compound	space group	functional	colour CIELAB (L*)	colour CIELAB (a*)	colour CIELAB (b*)	colour CIELAB (C*)
cubic Mg23Ca6	Fm-3m	r2SCAN	92	-1	1	1
orthorhombic OsLa3	Pnma	r2SCAN	79	1	1	1
Pd9Bi2Te	P4/mmm	r2SCAN	84	-1	3	3
Au3ZnSb2	I4/mmm	r2SCAN	91	1	1	1
tetragonal GaMg2Ca	P4/nmm	r2SCAN	88	-2	-2	3
Ti3In	I4/mmm	r2SCAN	79	1	2	2
hexagonal Cr2ScB6	P6/mmm	r2SCAN	76	-2	3	3
rhombohedral Pt2IrMg4	R-3m	r2SCAN	84	1	6	6
rhombohedral Ti5Ga2N3	R-3m	r2SCAN	79	0.00	2	2
tetragonal BiPd9Mg2	P4/mmm	r2SCAN	83	1	0.00	1
Y4Sb2TeSe	P2/m	r2SCAN+rVV10	61	-4	-5	6
tetragonal Cu2Pd5Th	I4/mmm	r2SCAN	79	1	1	1